Computed values

Compound & Symmetry & System & Functional & Remark & Result \\
\hline
cubic intermetallic Ca$_{2}$Ru & Fm-3m, No. 225 & - & PET-OMAD-S (machine-learned potential) & - & mean atomic volume 25.7 Å^3/atom \\
tetragonal intermetallic ZrTa$_{2}$W & P4/mmm, No. 123 & - & EAM (force field) & - & bulk elastic modulus 190 GPa \\
orthorhombic intermetallic NiSc & Cmcm, No. 63 & - & hybrid DFT (HSE06) & - & bulk elastic modulus 103 GPa \\
monoclinic zirconium molybdenum sulfide (ZrMoS$_{4}$) & Pm, No. 6 & - & rVV10 & without LO-TO splitting & highest Γ-point phonon frequency 368 1/cm \\
rhombohedral ordered Cd$_{0.2}$Hg$_{0.4}$Zn$_{0.4}$Se & R3m, No. 160 & +2.4% (0001) biaxial strain & r2SCAN+D4 & - & mean atomic volume 27.0 Å^3/atom \\
cubic Hf$_{4}$CB$_{3}$ & Pm-3m, No. 221 & - & SevenNet-l3i5 (machine-learned potential) & - & v$_{L}$ (polycrystal) 5.561 km s⁻¹; transverse wave speed c$_{T}$ in a polycrystalline solid 3.202 km s⁻¹; θ$_{D}$ from elastic constants 442.4 K \\
MoB3 & R-3m & +2.4% biaxial strain in the (0001) plane & DFT (r2SCAN) & without LO-TO splitting & highest Γ-point phonon frequency 867 1/cm \\
orthorhombic intermetallic W$_{2}$CuRh & Pmm2, No. 25 & - & PET-OMat-S (machine-learned potential) & - & formation energy 0.09 eV per atom \\
rhombohedral Zn$_{7}$S$_{6}$Se & R3m, No. 160 & - & hybrid DFT (HSE06) & - & computed minimum direct band gap 2.748 eV \\
rhombohedral lithium zinc hydride (LiZnH$_{3}$) & R-3c, No. 167 & - & DFT (PBEsol) & - & electron effective mass 0.40 m_e \\
monoclinic cadmium iron copper oxide (Cd$_{3}$FeCu$_{2}$O$_{6}$) & C2/m, No. 12 & - & PET-OMat-S (machine-learned potential) & - & lowest zone-centre optic mode frequency (negative when imaginary) -166.5 1/cm \\
rhombohedral SnSb$_{2}$S$_{2}$Te$_{2}$ & R3m, No. 160 & - & rVV10 & - & bulk elastic modulus 38 GPa \\
tetragonal ordered Sn$_{0.5}$Si$_{0.5}$S$_{2}$ & I-4, No. 82 & - & DFT (r2SCAN) & - & orientation-averaged phonon thermal conductivity at 300 K 5.309 W/m·K; 300 K lattice thermal conductivity (LTC) transverse to the c axis 4.611 W/m·K; c-axis lattice thermal conductivity at 300 K 6.705 W/m·K; Tr(κ$_{L}$)/3 at 300 K with zero isotopic mass variance 5.414 W/m·K \\
tetragonal Zn$_{2}$OS & I-42d, No. 122 & - & DFT (r2SCAN) & - & harmonic mean of the directional hole effective masses 0.549 m_e \\
monoclinic intermetallic Cu$_{2}$Ag$_{2}$In & Cm, No. 8 & - & r2SCAN+D4 & - & computed bandgap 0.00 eV \\
L21 ZrPd$_{2}$Al & - & - & revTPSS & - & formation energy -0.80 eV per atom \\
monoclinic Nb$_{2}$W$_{2}$CN$_{3}$ & Pm, No. 6 & - & DFT (LDA) & doubtful: it includes the strain energy of another functional's geometry & formation energy -0.97 eV per atom \\
stannite Cu$_{2}$HgGeS$_{4}$ & - & - & DFT (r2SCAN) & - & formation energy -0.40 eV per atom \\
rhombohedral SnGeBi$_{2}$Te$_{5}$ & R3m, No. 160 & - & rVV10 & without LO-TO splitting & highest Γ-point phonon frequency 161 1/cm \\
rhombohedral cesium yttrium indium bromide (CsYIn$_{2}$Br$_{6}$) & R3, No. 146 & - & DFT (PBEsol) & - & electron effective mass 2.51 m_e \\
rhombohedral TaSe$_{2}$H & R3m, No. 160 & - & MS-PBEl & - & electron effective mass 0.56 m_e \\
tetragonal intermetallic Hf$_{2}$Sn & I4/mcm, No. 140 & - & DFT (r2SCAN) & - & bulk resistivity × MFP, c direction 12.14 10⁻¹⁶ Ω m² \\
trigonal BaBeSbH & P3m1, No. 156 & fixed SrBeSbH cell & hybrid DFT (HSE06) & - & computed bandgap 1.89 eV \\
hexagonal tungsten nitride (WN$_{2}$) & P-6m2, No. 187 & +2.4% biaxial strain in (10-10), no Poisson relaxation & DFT (PBEsol) & - & lowest zone-centre optic mode frequency (negative when imaginary) 517.4 1/cm \\